Computed values

DFT-r2SCAN run on Sn₃Ge₂C₃ (R3m, #160) finished: mixing energy relative to Sn₃Ge₅ and Sn₃C₅ in the P4̄3m structure = 31.28 meV atom⁻¹